r2SCAN+rVV10 predicts that Al2S3 in Cmc21 has a K_0 of 45 GPa. r2SCAN gives LaRhAl3 in I4mm, No. 107 a Drude plasma frequency of 4.61 eV, a r.m.s. Fermi speed of 5.23 ×10⁵ m/s, a bulk resistivity × electron mean free path of 12.7 ×10⁻¹⁶ Ω m², a minimum plasma frequency of 3.66 eV, a maximum Drude plasma frequency of 5.02 eV and a resistivity–mean free path product along the best axis of 10.6 ×10⁻¹⁶ Ω m². r2SCAN predicts that Fr2NaGaF6 in R-3m, No. 166 has an electron effective mass in the ab plane of 0.43 mₑ and a conduction-band effective mass along c of 0.42 mₑ. r2SCAN gives Ag4SeS in Imma, No. 74 a computed electronic band gap of 0.0 eV.